Simulation summary

1. cubic PtCd4(211) surface [Im-3m]: r²SCAN (remark: on (211), with the saddle 0.02 eV below the gas) barrier to splitting gaseous H2O in r2SCAN 0.00 eV
2. orthorhombic Ru7Nb9O32 [Fmm2]: r²SCAN largest atomic moment 0.53 μB, magnetisation 0.11 T, size of the spin polarisation at Fermi level 100 %, lead of parallel spins over the best other order 5 meV per magnetic atom